DFT results

compound & symmetry & system & functional & remark & result \\
\hline
HgSnAs2 & Pmn2_1 & - & PBEsol & doubtful & density of states within about 0.4 eV of the Fermi level 0.137 states/eV per atom \\
Ti2VReS8 & Imm2 & - & rVV10 & - & density of states within about 0.4 eV of the Fermi level 0.319 states/eV per atom; shear modulus (Hill average) 25.39 GPa; Young's modulus (Hill average) 65.45 GPa; Poisson's ratio (Hill average) 0.289 \\
CoAgAu5 & R3m & spins ferromagnetic & PBEsol & - & density of states within about 0.4 eV of the Fermi level 0.583 states/eV per atom; spin polarisation near the Fermi level -51.31 %; largest spin moment on one atom 1.834 μB \\
Ti3GaVSe8 & R3m & - & PBEsol & - & density of states within about 0.4 eV of the Fermi level 0.442 states/eV per atom; spin polarisation near the Fermi level -8.67 %; largest spin moment on one atom 1.560 μB \\
C3H6N10Te3 & P1 & at 2 GPa & TASK & - & density of states within about 0.4 eV of the Fermi level 0.127 states/eV per atom \\
UCo6Ge6 & P6/mmm & +0.8% uniaxial strain along [11-20] & PBEsol & doubtful & density of states within about 0.4 eV of the Fermi level 0.996 states/eV per atom; spin polarisation near the Fermi level 28.96 %; largest spin moment on one atom 1.551 μB \\
Ga3Cu3SeS5 & P31m & - & PBEsol & - & density of states within about 0.4 eV of the Fermi level 0.212 states/eV per atom \\
Mn2CuAl5 & Amm2 & - & PBEsol & - & density of states within about 0.4 eV of the Fermi level 0.467 states/eV per atom; spin polarisation near the Fermi level -13.22 %; largest spin moment on one atom 2.284 μB \\
Pd6NiAu & P4/mmm & spins alternating (110) planes & r2SCAN & - & density of states within about 0.4 eV of the Fermi level 1.295 states/eV per atom; largest spin moment on one atom 1.077 μB; energy relative to the ferromagnetic start 103.4 meV per Ni atom \\
Cd6SnS3Se4 & Cm & - & PBEsol & - & density of states within about 0.4 eV of the Fermi level 0.084 states/eV per atom \\
Sr2YO3 & P-3m1 & P3m1 order with 17% unlike pairs & HSE06 & - & density of states within about 0.4 eV of the Fermi level 0.167 states/eV per atom \\
Cu2ZnGeSTe3 & Cm & - & r2SCAN & - & density of states within about 0.4 eV of the Fermi level 0.111 states/eV per atom \\
Ta2Co3Si & P6_3/mmc & - & PBEsol & - & density of states within about 0.4 eV of the Fermi level 0.997 states/eV per atom; shear modulus (Hill average) 136.2 GPa; Young's modulus (Hill average) 349.5 GPa; elastic constant C11 482.1 GPa; elastic constant C12 153.1 GPa; elastic constant C13 161.6 GPa \\
Fe2Ru9Cu & P4/mmm & -0.75% biaxial strain in the (001) plane & PBEsol & - & density of states within about 0.4 eV of the Fermi level 1.154 states/eV per atom; spin polarisation near the Fermi level -4.29 %; largest spin moment on one atom 0.758 μB; energy relative to the unstrained cell 1.785 meV/atom; mean in-plane stress, positive in tension -3.241 GPa \\
V4O9 & Pnma & - & TM & doubtful: the average over energy may be far from the value at the Fermi level itself, and can even change the other way & density of states within about 0.4 eV of the Fermi level 0.203 states/eV per atom \\
ordered Hf0.75Ti0.25Fe2 & R3m & +1.5% biaxial strain in the (10-10) plane & r2SCAN & doubtful & density of states within about 0.4 eV of the Fermi level 0.505 states/eV per atom; spin polarisation near the Fermi level -4.73 %; largest spin moment on one atom 2.553 μB; energy relative to the unstrained cell 6.093 meV/atom; mean in-plane stress, positive in tension 4.472 GPa \\